Compound  Symmetry  Case  experiment  Method  Remark  Result
NiSi(010) (clean surface, Pnma indexing, b = shortest axis)  -  Cl atom (in CH3Cl2Si; bonded to Si) of reacted SiMeCl3 (split into CH3Cl2Si (on Ni and Si) and Cl (on Si)), surface concentration Γ = 0.89 nm⁻²  -  PBEsol ΔSCF on r2SCAN+rVV10 geometries  its lab check passed, but had no case like this; the thin slab distorts; the surface is metastable, as it has a lower form; other products may be lower  Cl 2p3/2 binding energy (referenced to the Fermi level, calibrated to one measured line) 199.45 eV
vitreous SiO₂  -  reaction Si-O + H2 → Si-H + H-O of one molecule with one Si-O bond, at one 1.64 Å bond picked for a low product, with the attacked Si bonded to 4 O, and the leaving O to 2 Si at an angle of 157° to the bond, in the product  -  r2SCAN+rVV10  a learned potential made the glass  Si–O distance (attacked atom to leaving atom) 3.66 Å; r(Si_attacked–H_mol) for the molecule's attacking atom 1.45 Å; distance between the molecule's attacking and transferred hydrogen atoms 2.88 Å; r(leaving O···transferred H) 0.97 Å
CH₃C(C)CH/γ-TiAl(110) (Al-terminated)  -  -  -  rev-vdW-DF2  -  total net Bader charge summed over the adsorbate atoms -2.67 e; ΔΦ upon adsorption (1 adsorbate per 1.37 nm²) -0.30 eV; highest adsorbate normal-mode frequency (harmonic approximation) 3026 1/cm
monoclinic HfO₂  P2₁/c  Cᵢ center, defect charge +1, C1 point symmetry  -  r²SCAN  -  average distance between the defect C atom and 2 neighboring O atoms 1.426 Å; total spin moment m_spin 1 μ_B
the gas-phase dissociative ionization e⁻ + BH(OH2) → B(OH2) + H⁺ + 2 e⁻  -  -  -  CCSD(T)//ωB97X-D3(BJ)  not checked against measurements; a structure keeps a stray imaginary mode; the neutral has a lower form  reaction threshold energy from thermochemistry at 0 K 17.18 eV
polar orthorhombic (Pca21) Hf0.5Zr0.5O2 with Cr on 12.5% of the cation sites and compensating vacancies on 3.12% of the O sites  -  stress-free, one quasi-random Hf14Zr14Cr4O62 cell  -  HSE06  not checked against measurements  unit-cell dimension a 5.250 Å; unit-cell dimension along the b axis 5.022 Å; c-axis lattice constant 5.056 Å
reaction MoF₅(g) + 5/2 HCHO(g) → Mo(s) + 5/2 CO(g) + 5 HF(g), per Mo atom deposited  -  -  -  ωB97M(2) with measured sublimation enthalpies  the same calculation in ωB97M-V missed its lab check  change in enthalpy on reaction, ΔH, at 298 K -0.44 eV
4H-SiC  P63mc  Au on C's site, 4H polytype, hexagonal (h) C site, charge +3, no free-carrier scattering, averaged over directions  -  PBEsol (partly with r2SCAN force constants) + T-matrix and Boltzmann transport  the same calculation in r2SCAN missed its lab check on dopants that give free carriers; the defect's scattering is probably a little low; rough, as it's largely extrapolated to long waves; from a small supercell, whose images affect the defect strongly  lattice thermal conductivity at 300 K for a defect concentration of 1 × 10²¹ cm⁻³ 27.7 W/(m K)
fluorite-type NiSi₂  -  -  formation enthalpy -94.2 kJ/mol (298 K)  RPA@PBEsol//rev-vdW-DF2  not checked against measurements; counts from a ferromagnet, for which the RPA is doubtful  E_f -0.24 eV/atom
the gas-phase dissociative electron attachment e⁻ + GaMe(NH2)2 → Ga(NH2)2 + CH3⁻  -  -  -  ωB97M-V//ωB97X-D3(BJ)  not checked against measurements  reaction threshold energy from thermochemistry at 0 K 3.32 eV
AlN (wurtzite), Mg content 25% and V content 12.5% of cation sites  -  zero stress, one Al₃₀Mg₁₂V₆N₄₈ special quasirandom structure (SQS)  -  r2SCAN+rVV10  this method missed its lab check; the gap is narrow, which makes responses unsure  thickness-mode electromechanical coupling coefficient kt² 9.5 %
SiGe (space group F-43m) doped with 7.3×10²⁰ cm⁻³ P occupying 3.12% of the Si sublattice  -  ordered alloy phase, periodic dopants in the neutral charge state, undoped r2SCAN lattice vectors, spin-orbit effects omitted  -  r²SCAN  not checked against measurements  height of the L valley above the bottom of the conduction band in the pure host 0.421 eV; doping-induced shift of the L valley relative to the conduction band edge -0.024 eV
polar orthorhombic (Pca21) ZrO2 with Gd on 6.25% of the cation sites and compensating vacancies on 1.56% of the O sites  -  (001) film at 0% biaxial strain, one quasi-random Zr30Gd2O63 cell, uniform polarization reversal with the polar and spacer layers swapping roles  -  r2SCAN+rVV10  4f levels left out  transition-state volume per cation 34.37 Å3; calculated band gap (at the transition state) 4.33 eV
β-Si3N4(0001) with 6.0 NH2 and 6.0 NH per nm²  -  gain peak (mostly the twist of NH2 bonded to two Si; the higher in wavenumber of 2 such) in the infrared difference spectrum (after less before, reacting groups only, field normal to the surface, 20 cm-1 line width) of the step N-MoF5* + NH3 → N-MoF4(NH2)* + HF (earlier: MoF6 binds at N-H and loses F as HF; one surface proton had also moved), 1.5 nm² cell  -  r2SCAN+rVV10  not checked against measurements; the product may have lower forms  IR band strength gained per cell, quoted for a single line with the same peak height 41 km/mol
ZrO₂ + 3.12 at.% Y + 3.12 at.% Nb (cation basis), orthorhombic Pbca, antipolar  -  zero stress, one Zr₃₀YNbO₆₄ special quasirandom structure (SQS)  -  r2SCAN+rVV10  not checked against measurements  smallest of the three pseudocubic lattice parameters 5.036 Å; intermediate pseudocubic lattice parameter 5.087 Å; length of the longest pseudocubic cell edge 5.262 Å
reaction Ru(tmm)(CO)3* → Ru(tmm)(CO)2* + CO* on Ru(0001) precovered with 1.9 tmm per nm²  -  1.59 nm² cell, tmm: trimethylenemethane  -  RPBE//rev-vdW-DF2  -  intrinsic activation energy of the surface step, from the adsorbed reactant 0.03 eV; E_TS relative to the gas-phase reactant -0.12 eV
a 2-atom Cu cluster on Ge(100)-(2×1), with one H on each dimer atom  -  lowest form found, unreacted with the surface  -  HSE06+D3(BJ)//r2SCAN+rVV10  the same calculation in r2SCAN+rVV10 missed its lab check; an atom lies within the surface; includes the cost of raising sunken adatoms to the surface; rests on an intact structure that is metastable against reacting with the surface  −E_form per atom of the adsorbed cluster, relative to isolated adatoms (positive = stable) 0.53 eV; detachment energy of one atom to an isolated adatom 1.07 eV
a-InGaZnO (In:Ga:Zn = 2:2:1)  -  In atom (bonded to 4 O at 2.03 to 2.08 Å), quenched sample no. 6, free of defects  -  r²SCAN  such values missed their lab check, which had only other elements; a learned potential made the glass  ¹¹⁵In NMR quadrupolar coupling parameter C_Q -227 MHz; electric-field-gradient (EFG) asymmetry η 0.32
SiO₂/4H-SiC(112̄0) interface  -  mean line of the regular O atoms inside the amorphous SiO2 in a stack  -  r2SCAN ΔSCF on HSE06 geometries  one small model of the interface  O 1s core-electron binding energy (CEBE) from the 4H-SiC VBM, with one-line calibration to experiment 531.32 eV
an isolated pair of neutral Co and In atoms  -  lowest electronic state found, positive if the In end is positive  -  scalar-relativistic r2SCAN  -  dipole moment at a separation of 2.2 Å -0.13 D
gas-phase reaction MoCl5(OSiMe3) → MoCl5 + OSiMe3  -  -  -  a collision-limit estimate on r2SCAN-D4//PBE0-D3(BJ)  not checked against measurements  upper-limit estimate of log10(k_∞ / s⁻¹) at T = 200 °C -9.8; upper-limit estimate of log10(k_∞ / s⁻¹) at T = 300 °C -4.7; upper-limit estimate of log10(k_∞ / s⁻¹) at T = 400 °C -1.0
gaseous MoF5Cl  -  name: chloropentafluoromolybdenum  -  ωB97X-D3(BJ)  -  central atom–ligand distance d(Mo–F) 1.820 Å; Mo–Cl distance 2.239 Å; smallest angle between Mo–Cl and Mo–F bonds at the same Mo atom 91 degrees; maximum Cl-Mo-F angle 180 degrees; narrowest F–Mo–F angle 89 degrees; largest angle subtended at Mo by two F atoms 177 degrees
surface reaction MoF₅* + SiI₃* ⟶ MoF₄* + SiFI₃* on the Si-terminated Mo₃Si(110) slab  -  -  -  harmonic transition-state theory on rev-vdW-DF2  this method missed its lab check on barriers; a bond is so stretched that an adsorbate may be little more than its pieces  common logarithm of the rate constant of the back reaction in s⁻¹ per site, at 300 °C and unit coverages -5.2
antiparallel PtS₂ bilayer undergoing an interlayer translation from the AbC AcB to the AbC BaC registry  -  out-of-plane pressure of 4 GPa, stacking labeled bottom to top, anions in uppercase  -  optB86b-vdW  the same calculation in r2SCAN+rVV10 missed its lab check; sensitive to the choice of valence shells  domain wall width w_shear (FK model) 1.98 nm